Simulation summary

| formula | case | method | remark | 0 K dissociation energy [eV] |
|---|---|---|---|---|
| dissociation of gaseous (CF3CO)2O⁺ into isomerized CF3C(O)OC(O)CF2⁺ and atomic F | parent molecule: trifluoroacetic anhydride | ωB97M-V//ωB97X-D3(BJ) | not checked against measurements | 1.75 |
| gas-phase dissociation SiF(OMe)3⁺ → SiF(OMe)2⁺ + OCH3 | - | ωB97M-V//ωB97X-D3(BJ) | not checked against measurements | 2.10 |
| the gas-phase dissociation CHF2I⁻ (in loosely held pieces) → CHFI + F⁻ | - | ωB97M-V//ωB97X-D3(BJ) | not checked against measurements | 2.81 |
| gas-phase reaction NbO(OH)2⁻ → NbO(OH) + OH⁻ | - | ωB97M-V//ωB97X-D3(BJ) | not checked against measurements | 4.59 |
| gas-phase dissociation MoCp(OMe)⁺ → Mo(OMe) + Cp⁺ | - | ωB97M-V//ωB97X-D3(BJ) | not checked against measurements | 6.52 |
| loss of SiH3⁺ from gaseous Sb(SiH3)2⁺ to leave neutral Sb(SiH3) | - | ωB97M-V//ωB97X-D3(BJ) | not checked against measurements | 2.40 |
| gas-phase dissociation BMe2(OH)⁺ → BMe(OH) + CH3⁺ | - | ωB97M-V//ωB97X-D3(BJ) | not checked against measurements | 4.32 |
| gas-phase dissociation Ru(allyl)(CO)3⁺ → Ru(CO)3⁺ + allyl | - | ωB97M-V//ωB97X-D3(BJ) | not checked against measurements | 3.21 |